FeAg3F7 (space group Cmmm), neutral Ag vacancy (8-fold site), 33-atom cell by rMS-RPBEl (remark: not the ground state) → density of states within about 0.4 eV of the Fermi level 0.277 states/eV per atom, spin polarisation near the Fermi level 73.51 %, net spin moment of the cell 11 μB, largest spin moment on one atom 4.225 μB
cubic Ba2TiNbO6 (space group Fm-3m), cadmium atom occupying a titanium lattice site, 1/4 substitution by PBEsol → density of states within about 0.4 eV of the Fermi level 0.115 states/eV per atom